Calculated properties

With r²SCAN+rVV10//rev-vdW-DF2, we obtain for AlH(CH3)2 adsorbed on Al-terminated RuAl(100) precovered with 1.9 dmbd per nm² (1.61 nm² cell, dmbd: 2,3-dimethylbutadiene) (remark: the same calculation in rev-vdW-DF2 missed its lab check on clean surfaces; the clean surface's cell may differ in width) a change in adsorbate binding energy from the clean surface (positive = weakened, negative = strengthened) of 0.22 eV.
Calculations on TiCl4/Al3Ti(110) (Al-terminated, Al precoverage 17.1 nm⁻²) (1.4 nm² cell) with optB88-vdW//rev-vdW-DF2 (remark: the same calculation in rev-vdW-DF2 missed its lab check on clean surfaces; includes a transfer of charge that depends on the cell, and is probably overstated; it binds differently on the clean surface) yield a change in adsorbate binding energy from the clean surface (positive = weakened, negative = strengthened) of 1.69 eV.
Calculations on atomic H adsorbed on Ru(10-15) precovered with 1.2 cymene per nm² (1.69 nm² cell, cymene: p-cymene) with r²SCAN+rVV10//rev-vdW-DF2 (remark: the same calculation in rev-vdW-DF2 missed its lab check on clean surfaces; the clean surface's cell may differ in width) yield a change in adsorbate binding energy from the clean surface (positive = weakened, negative = strengthened) of -0.33 eV.
Calculations on CH3CH2I adsorbed on Mo(110) precovered with 8.9 Cl per nm² (1.12 nm² cell) with r²SCAN+rVV10//rev-vdW-DF2 (remark: the same calculation in rev-vdW-DF2 missed its lab check on clean surfaces; it binds differently on the clean surface) yield a change in adsorbate binding energy from the clean surface (positive = weakened, negative = strengthened) of 1.18 eV.
With rev-vdW-DF2, we obtain for the CH3CH2I adsorbate on Rh(111) precovered with ethylcyclopentadienyl at an areal density of 1.9 nm⁻² (1.57 nm² cell) (remark: this method missed its lab check on clean surfaces; the clean surface's cell may differ in width) a change in adsorbate binding energy from the clean surface (positive = weakened, negative = strengthened) of 0.21 eV.
Calculations on SiH3SiH2 adsorbed on Ru/Si-terminated CsCl-type RuSi(110) precovered with 8.2 Si per nm² (0.97 nm² cell) with RPBE//rev-vdW-DF2 (remark: the same calculation in rev-vdW-DF2 missed its lab check on clean surfaces; the surface itself rearranges; an adsorbed state may be short-lived; a bond is so stretched that an adsorbate may be little more than its pieces; the clean surface was searched harder than the layer) yield a change in adsorbate binding energy from the clean surface (positive = weakened, negative = strengthened) of 1.29 eV.
With optB88-vdW//rev-vdW-DF2, we obtain for SiHI2 adsorbed on Si-terminated TaSi2(10-12) precovered with 11.8 Si per nm² (1.53 nm² cell) (remark: the same calculation in rev-vdW-DF2 missed its lab check on clean surfaces; an adsorbed state may be short-lived) a change in adsorbate binding energy from the clean surface (positive = weakened, negative = strengthened) of -0.10 eV.
Calculations on SiH3SiHSiH3 adsorbed on a Co/Si-terminated CoSi(100) slab already carrying 0.6 iPr-dad per nm² (1.56 nm² cell, iPr-dad: 1,4-diisopropyl-1,4-diazabutadiene) with rev-vdW-DF2 (remark: this method missed its lab check on clean surfaces; the clean surface's cell may differ in width) yield a change in adsorbate binding energy from the clean surface (positive = weakened, negative = strengthened) of -0.13 eV.
Calculations on AlCl3 adsorbed on Al-terminated θ-CuAl2(001) precovered with 1.1 iPr-amd per nm² (1.83 nm² cell, iPr-amd: N,N'-diisopropylacetamidinate) with optB88-vdW//rev-vdW-DF2 (remark: the same calculation in rev-vdW-DF2 missed its lab check on clean surfaces; the clean surface's cell may differ in width) yield a change in adsorbate binding energy from the clean surface (positive = weakened, negative = strengthened) of -0.23 eV.
With r²SCAN+rVV10//rev-vdW-DF2, we obtain for Si3H8 adsorbed on the Si-terminated (011) surface of MnP-type RhSi (axes b < a < c) with 12.6 Si per nm² adsorbed beforehand (1.58 nm² cell) (remark: the same calculation in rev-vdW-DF2 missed its lab check on clean surfaces; an adsorbed state may be short-lived; it may split as it lands; the search may have missed a lower arrangement of the layer; it binds differently on the clean surface) a change in adsorbate binding energy from the clean surface (positive = weakened, negative = strengthened) of 0.79 eV.
Calculations on Ni(CH2CHCH2)Cp adsorbed on Ni/Si-terminated NiSi(111) precovered with 2.6 Si per nm² (1.16 nm² cell) with rev-vdW-DF2 (remark: this method missed its lab check on clean surfaces; it binds differently on the clean surface) yield a change in adsorbate binding energy from the clean surface (positive = weakened, negative = strengthened) of 0.06 eV.
With RPBE//rev-vdW-DF2, we obtain for SiH2Cl2/NbSi2(10-12) (Si-terminated, Si precoverage 13.7 nm⁻²) (1.53 nm² cell) (remark: the same calculation in rev-vdW-DF2 missed its lab check on clean surfaces; an adsorbed state may be short-lived; the layer has a lower arrangement that the search missed; it binds differently on the clean surface) a change in adsorbate binding energy from the clean surface (positive = weakened, negative = strengthened) of 0.24 eV.
Calculations on TiCpCl3 adsorbed on Si-terminated C54-TiSi2(111) precovered with 17.6 Ti per nm² (1.36 nm² cell) with RPBE//rev-vdW-DF2 (remark: the same calculation in rev-vdW-DF2 missed its lab check on clean surfaces; the program warned about an electronic state; an adsorbed state may be short-lived; it may split as it lands; it binds differently on the clean surface) yield a change in adsorbate binding energy from the clean surface (positive = weakened, negative = strengthened) of -3.01 eV.
With rev-vdW-DF2, we obtain for Al(CH3)3* on Al/Sc-terminated Al3Sc(111) bearing 2.5 pre-adsorbed N,N′-dimethylacetamidinate (Me-amd) ligands per nm² (2.03 nm² cell, Me-amd: N,N'-dimethylacetamidinate) (remark: this method missed its lab check on clean surfaces; the layer rearranges into a higher form than its reference, and a lower one may exist; the clean surface's cell may differ in width) a change in adsorbate binding energy from the clean surface (positive = weakened, negative = strengthened) of 0.05 eV.
Calculations on Al(CH3CH(CH2)CH3)3 adsorbed on Al/Ni-terminated NiAl(110) precovered with 1.2 iPr-dad per nm² (1.64 nm² cell, iPr-dad: 1,4-diisopropyl-1,4-diazabutadiene) with optB88-vdW//rev-vdW-DF2 (remark: the same calculation in rev-vdW-DF2 missed its lab check on clean surfaces; an adsorbed state may be short-lived; it binds differently on the clean surface) yield a change in adsorbate binding energy from the clean surface (positive = weakened, negative = strengthened) of 0.13 eV.
Calculations on Ir(EtCp)(cod) adsorbed on Ir(111) precovered with 3.7 CO per nm² (1.61 nm² cell, cod: 1,5-cyclooctadiene) with rev-vdW-DF2 (remark: this method missed its lab check on clean surfaces; it binds differently on the clean surface) yield a change in adsorbate binding energy from the clean surface (positive = weakened, negative = strengthened) of -0.06 eV.